Calculated properties

Crystal; Symmetry; System; Method; Cell volume per atom [A^3/atom]
IrPd2Ge4; P-1; -2% uniaxial strain along [001]; r²SCAN; 17
TiNi4S4; I-42m; -; SevenNet-l3i5 (machine-learned potential); 16
Mg3Zr4Al; P4/mmm; -; r²SCAN; 21
CoRuNiSi6; P3m1; -; MACE-MPA-0 (machine-learned potential); 14
cubic quadruple perovskite SrMn₇O₁₂; -; -; SevenNet-0 (machine-learned potential); 11
strontium iron zinc oxide (Sr₂FeZnO₆); Fm3̄m, cubic; external pressure of 3 GPa; GGA-PBEsol; 11
lead strontium rhodium oxide (PbSr₂RhO₅); Immm, orthorhombic; -; GGA-PBEsol; 14
SrAgGa₃ intermetallic; I4mm, tetragonal; -; GGA-PBEsol; 21